Simulation summary

GaAlPSb (R3m), neutral Sb-on-Ga antisite defect, 28 atoms per supercell by DFT (PBE) => D(E) averaged from about 0.4 eV below to about 0.4 eV above E_F 0.071 states/eV per atom
SnGe2N4 (I-42d) by r2SCAN meta-GGA => electron effective mass m* 0.17 m0
BiSb3STe5 (Cm) by PBE+D3(BJ) => a 15.04 Å, unit cell dimension b 4.187 Å, unit-cell parameter c 9.740 Å, density 6.766 g/cm³, mean nearest-neighbour distance 2.828 Å, β angle of the conventional unit cell 95.06 deg
ZrTiSi2 (P21/m), Al substituting for Si (next to 2 Si, 3 Ti and 4 Zr), 12.5% Al-doped by r2SCAN meta-GGA => D(E) averaged from about 0.4 eV below to about 0.4 eV above E_F 0.388 states/eV per atom